We ran r2SCAN+rVV10 on cubic SbBr4 (space group No. 215) and found that its spin polarisation of the current, negative for the minority spin is 0.00 %, its root-mean-square Fermi velocity is 3.75 10⁵ m/s, its lowest plasma frequency of any direction is 2.32 eV, its resistivity times mean free path is 34.5 10⁻¹⁶ Ω m², its resistivity times mean free path, along the best axis is 34.5 10⁻¹⁶ Ω m² and its resistivity times mean free path, along the worst axis is 34.5 10⁻¹⁶ Ω m².